Within LC-ωPBE-D3(BJ)/SMD//B3LYP-D4, the aqueous oxidation of the Si-Si bond of Si(OH)3-SiH2PH2 (a cluster model of phosphorus-doped silicon) by H2O2 (3 additional explicit water molecules, 1 M etchant, stepwise oxidation) (remark: this method missed its lab check) is found to have a Gibbs energy of the reactant complex relative to the separated reactants (25 °C) of 28.0 kJ/mol, a Gibbs energy of the first transition state relative to the separated reactants (Si-O forms and H transfer, 25 °C) of 76.4 kJ/mol, a Gibbs energy of the first intermediate relative to the separated reactants (adduct, 25 °C) of 77.6 kJ/mol, a Gibbs energy of the second intermediate relative to the separated reactants (adduct, 25 °C) of 62.9 kJ/mol, a Gibbs energy of the third transition state relative to the separated reactants (Si-O forms, Si-Si breaks, O-O breaks and 2 H transfers, 25 °C) of 126.9 kJ/mol and a Gibbs energy of the product complex relative to the separated reactants (25 °C) of -523.8 kJ/mol.
Within PBE0-D3(BJ)/SMD//B3LYP-D4, the aqueous oxidation of the Si-Ge bond of Si(GeH3)2(OH)-GeH3 (a cluster model of SiGe) by H2O2 with HF (3 further explicit waters, etchant at 1 mol/L, its parts already together, multistep oxidation) (remark: this method missed its lab check) is found to have a Gibbs energy of the reactant complex relative to the separated reactants (25 °C) of 14.1 kJ/mol, a Gibbs energy of the first transition state relative to the separated reactants (Si-O forms and 2 H transfers, 25 °C) of 82.5 kJ/mol, a Gibbs energy of the intermediate relative to the separated reactants (adduct, 25 °C) of 47.5 kJ/mol and a Gibbs energy of the product complex relative to the separated reactants (25 °C) of -421.2 kJ/mol.
the aqueous cleavage of the Si-Cl bond of Si(SiH3)3-Cl (a cluster model of silicon after a halogen's etch) by water (no further explicit waters, etchant at 1 mol/L, direct path with no adduct) was studied in ωB97M-V/SMD//B3LYP-D4 (remark: this method missed its lab check), where its Gibbs energy of the reactant complex relative to the separated reactants (25 °C) equals 13.5 kJ/mol, its Gibbs energy of the transition state relative to the separated reactants (Si-O forms, Si-Cl breaks and H transfer, 25 °C) equals 104.5 kJ/mol and its Gibbs energy of the product complex relative to the separated reactants (25 °C) equals 36.0 kJ/mol.
Within LC-ωPBE-D3(BJ)/SMD//B3LYP-D4, Si–N bond cleavage by aqueous H2PO4⁻ in the silicon nitride cluster model Si(NHSiH3)2(NH2)-NH2 (3 extra explicit H2O, [etchant] = 1 M, associative pathway) (remark: this method missed its lab check) is found to have a Gibbs energy of the reactant complex relative to the separated reactants (25 °C) of 13.1 kJ/mol, a Gibbs energy of the first transition state relative to the separated reactants (Si-O forms, 25 °C) of 25.5 kJ/mol, a Gibbs energy of the first intermediate relative to the separated reactants (adduct, 25 °C) of -35.8 kJ/mol, a Gibbs energy of the second intermediate relative to the separated reactants (adduct, 25 °C) of -29.1 kJ/mol, a Gibbs energy of the second transition state relative to the separated reactants (H transfer, 25 °C) of -26.4 kJ/mol and a Gibbs energy of the third intermediate relative to the separated reactants (adduct, 25 °C) of -34.0 kJ/mol.
Within PBE0-D3(BJ)/SMD//B3LYP-D4, the aqueous cleavage of the Si-C bond of Si(OH)3-CH3 (a cluster model of a low-k organosilicate) by HF2⁻ (6 further explicit waters, etchant at 1 mol/L, associative path) (remark: this method missed its lab check) is found to have a Gibbs energy of the reactant complex relative to the separated reactants (25 °C) of 3.7 kJ/mol, a Gibbs energy of the first transition state relative to the separated reactants (Si-F forms, 25 °C) of 69.8 kJ/mol, a Gibbs energy of the intermediate relative to the separated reactants (adduct, 25 °C) of 48.7 kJ/mol, a Gibbs energy of the second transition state relative to the separated reactants (Si-C breaks and H transfer, 25 °C) of 154.0 kJ/mol and a Gibbs energy of the product complex relative to the separated reactants (25 °C) of -84.8 kJ/mol.
hydrolytic Si–Cl bond cleavage by aqueous acid (H3O⁺) in the Si(SiH3)3–Cl cluster model of halogen-etched Si (2 extra explicit H2O, [etchant] = 1 M, associative pathway) was studied in DLPNO-CCSD(T)/CBS//B3LYP-D4 plus ωB97M-V/SMD solvation (remark: this method missed its lab check; probably too high, as the hydronium must stay beside the bond), where its Gibbs energy of the reactant complex relative to the separated reactants (25 °C) equals 36.5 kJ/mol, its Gibbs energy of the intermediate relative to the separated reactants (adduct, 25 °C) equals 81.6 kJ/mol and its Gibbs energy of the product complex relative to the separated reactants (25 °C) equals 78.1 kJ/mol.
the H3PO4-induced splitting of the Si–N bond in a water-solvated silicon nitride cluster (SiF3-NHSiH3) (1 further explicit water, etchant at 1 mol/L, associative path) was studied in PBE0-D3(BJ)/SMD//B3LYP-D4 (remark: this method missed its lab check), where its Gibbs energy of the reactant complex relative to the separated reactants (25 °C) equals 19.3 kJ/mol, its Gibbs energy of the first transition state relative to the separated reactants (Si-O forms, 25 °C) equals 30.1 kJ/mol, its Gibbs energy of the first intermediate relative to the separated reactants (adduct, 25 °C) equals 9.0 kJ/mol, its Gibbs energy of the second transition state relative to the separated reactants (H transfer, 25 °C) equals 18.1 kJ/mol, its Gibbs energy of the second intermediate relative to the separated reactants (adduct, 25 °C) equals -11.3 kJ/mol and its Gibbs energy of the third transition state relative to the separated reactants (Si-O forms, 25 °C) equals 5.1 kJ/mol.
HF-mediated Si-O bond rupture of Si(C(CH3)3)(OH)2-OSiH3 with H3O⁺ in aqueous solution, a cluster model of a low-dielectric-constant film or silane monolayer (3 extra explicit H2O, [preassociated etchant] = 1 M, associative mechanism) was studied in r²SCAN-D4/SMD//B3LYP-D4 (remark: this method missed its lab check), where its Gibbs energy of the reactant complex relative to the separated reactants (25 °C) equals 20.8 kJ/mol, its Gibbs energy of the first transition state relative to the separated reactants (Si-F forms and 3 H transfers, 25 °C) equals 74.4 kJ/mol, its Gibbs energy of the first intermediate relative to the separated reactants (adduct, 25 °C) equals 39.6 kJ/mol, its Gibbs energy of the second transition state relative to the separated reactants (H transfer, 25 °C) equals 67.0 kJ/mol, its Gibbs energy of the second intermediate relative to the separated reactants (adduct, 25 °C) equals 62.6 kJ/mol and its Gibbs energy of the third intermediate relative to the separated reactants (adduct, 25 °C) equals 55.9 kJ/mol.
the aqueous Si(OH)3-OSi(OH)3 + HF reaction (Si–O cleavage, SiO2 cluster model) (2 extra explicit H2O, [etchant] = 1 M, associative pathway) was studied in LC-ωPBE-D3(BJ)/SMD//B3LYP-D4 (remark: this method missed its lab check), where its Gibbs energy of the reactant complex relative to the separated reactants (25 °C) equals 14.3 kJ/mol, its Gibbs energy of the first transition state relative to the separated reactants (Si-F forms and H transfer, 25 °C) equals 60.8 kJ/mol, its Gibbs energy of the first intermediate relative to the separated reactants (adduct, 25 °C) equals 43.8 kJ/mol, its Gibbs energy of the second intermediate relative to the separated reactants (adduct, 25 °C) equals 40.8 kJ/mol, its Gibbs energy of the third transition state relative to the separated reactants (Si-O breaks, 25 °C) equals 44.2 kJ/mol and its Gibbs energy of the product complex relative to the separated reactants (25 °C) equals 16.3 kJ/mol.
Within LC-ωPBE-D3(BJ)/SMD//B3LYP-D4, the aqueous cleavage of the Si-N bond of SiF3-N(SiH3)2 (a cluster model of silicon nitride) by H3PO4 (1 further explicit water, etchant at 1 mol/L, associative path) (remark: this method missed its lab check) is found to have a Gibbs energy of the reactant complex relative to the separated reactants (25 °C) of 27.6 kJ/mol, a Gibbs energy of the first transition state relative to the separated reactants (Si-O forms, 25 °C) of 30.0 kJ/mol, a Gibbs energy of the first intermediate relative to the separated reactants (adduct, 25 °C) of 13.6 kJ/mol, a Gibbs energy of the second transition state relative to the separated reactants (H transfer, 25 °C) of 36.3 kJ/mol, a Gibbs energy of the second intermediate relative to the separated reactants (adduct, 25 °C) of 6.3 kJ/mol and a Gibbs energy of the third transition state relative to the separated reactants (Si-N breaks, 25 °C) of 25.4 kJ/mol.
the aqueous cleavage of the Si-N bond of SiF3-NHSiH3 (a cluster model of silicon nitride) by F⁻ (4 further explicit waters, etchant at 1 mol/L, associative path) was studied in ωB97M-V/C-PCM//B3LYP-D4 (remark: this method missed its lab check), where its Gibbs energy of the reactant complex relative to the separated reactants (25 °C) equals 21.3 kJ/mol, its Gibbs energy of the first transition state relative to the separated reactants (Si-F forms, 25 °C) equals 26.3 kJ/mol, its Gibbs energy of the first intermediate relative to the separated reactants (adduct, 25 °C) equals -37.8 kJ/mol, its Gibbs energy of the second transition state relative to the separated reactants (Si-O forms, 25 °C) equals -7.7 kJ/mol, its Gibbs energy of the second intermediate relative to the separated reactants (adduct, 25 °C) equals -11.1 kJ/mol and its Gibbs energy of the third transition state relative to the separated reactants (2 H transfers, 25 °C) equals 3.2 kJ/mol.
Within PBE0-D3(BJ)/SMD//B3LYP-D4, the aqueous cleavage of the Ge-Ge bond of GeH(GeH3)2-GeH3 (a cluster model of germanium) by HF2⁻ with NH4⁺ (3 further explicit waters, etchant at 1 mol/L, its parts already together, direct path with no adduct) (remark: this method missed its lab check) is found to have a Gibbs energy of the reactant complex relative to the separated reactants (25 °C) of 21.9 kJ/mol, a Gibbs energy of the intermediate relative to the separated reactants (with the bond broken and a new group on the center, 25 °C) of 152.2 kJ/mol and a Gibbs energy of the product complex relative to the separated reactants (25 °C) of 62.0 kJ/mol.
the aqueous oxidation of the Si-C bond in SiF3-CH2SiH3, a cluster model of SiC or SiCO, by peracetic acid (3 additional explicit water molecules, 1 M etchant, stepwise oxidation) was studied in ωB97M-V/SMD//B3LYP-D4 (remark: this method missed its lab check), where its Gibbs energy of the reactant complex relative to the separated reactants (25 °C) equals 24.2 kJ/mol, its Gibbs energy of the first transition state relative to the separated reactants (2 Si-O bonds form and H transfer, 25 °C) equals 76.3 kJ/mol, its Gibbs energy of the intermediate relative to the separated reactants (adduct, 25 °C) equals 42.2 kJ/mol and its Gibbs energy of the product complex relative to the separated reactants (25 °C) equals -286.3 kJ/mol.
Within PBE0-D3(BJ)/SMD//B3LYP-D4, Hf-N bond breaking by aqueous HF etchant on surface-oxidized Hf nitride (surface cluster model HfF3-NHHf(OH)3) (3 extra explicit H2O, [etchant] = 1 M, incoming ligand coordinates to the metal first) (remark: this method missed its lab check; includes the metal's uptake of water; the metal may hold too few waters; forms with a further bridge, which can be much lower, were left out) is found to have a Gibbs energy of the reactant complex relative to the separated reactants (25 °C) of -157.5 kJ/mol, a Gibbs energy of the first transition state relative to the separated reactants (Hf-F forms, 25 °C) of -118.0 kJ/mol, a Gibbs energy of the intermediate relative to the separated reactants (with the bond whole and a new group other than water on the metal, 25 °C) of -206.1 kJ/mol, a Gibbs energy of the second transition state relative to the separated reactants (Hf-N breaks, 25 °C) of -142.2 kJ/mol and a Gibbs energy of the product complex relative to the separated reactants (25 °C) of -255.6 kJ/mol.
the aqueous oxidation of the Si-Si bond of SiF3-SiH2CH3 (a cluster model of carbon-doped silicon) by HO2⁻ (3 additional explicit water molecules, 1 M etchant, stepwise oxidation) was studied in ωB97M-V/C-PCM//B3LYP-D4 (remark: this method missed its lab check), where its Gibbs energy of the reactant complex relative to the separated reactants (25 °C) equals 18.3 kJ/mol, its Gibbs energy of the intermediate relative to the separated reactants (adduct, 25 °C) equals -52.8 kJ/mol, its Gibbs energy of the second transition state relative to the separated reactants (Si-O forms, Si-Si breaks and O-O breaks, 25 °C) equals -15.3 kJ/mol and its Gibbs energy of the product complex relative to the separated reactants (25 °C) equals -618.8 kJ/mol.
Within r²SCAN-D4/SMD//B3LYP-D4, the oxidation of the germanium model compound Ge(GeH3)(OH)F–GeH3 at its Ge–Ge bond with AcOOH in water (3 additional explicit water molecules, 1 M etchant, stepwise oxidation) (remark: this method missed its lab check) is found to have a Gibbs energy of the reactant complex relative to the separated reactants (25 °C) of 15.5 kJ/mol, a Gibbs energy of the first transition state relative to the separated reactants (Ge-O forms and 3 H transfers, 25 °C) of 38.9 kJ/mol, a Gibbs energy of the intermediate relative to the separated reactants (adduct, 25 °C) of 34.4 kJ/mol, a Gibbs energy of the second transition state relative to the separated reactants (Ge-O forms, Ge-Ge breaks, O-O breaks and H transfer, 25 °C) of 48.8 kJ/mol and a Gibbs energy of the product complex relative to the separated reactants (25 °C) of -357.9 kJ/mol.